formula & symmetry & theory & formation energy [eV/atom] \\
\hline
Ta3Rh2Si3 & Cmcm & DFT (PBE) & -0.71 \\
K$_{3}$Pt$_{2}$RbTe$_{4}$ & Pmm2 & r2SCAN+rVV10 & -0.93 \\
fcc La & - & r2SCAN meta-GGA & 0.01 \\
VWNF5 & P4cc & r2SCAN+rVV10 & -2.45 \\
cubic antiperovskite Sr$_{3}$SbN & - & r2SCAN+rVV10 & -1.17 \\
cubic Ca$_{2}$TiSiO$_{6}$ & No. 225 & r2SCANh & -3.31 \\
tetragonal K$_{2}$Li$_{2}$Mg$_{3}$H$_{10}$ & No. 139 & r2SCAN meta-GGA & -0.36 \\
orthorhombic Cs$_{2}$Rb$_{3}$NaSe$_{3}$ & No. 38 & r2SCAN+rVV10 & -1.26 \\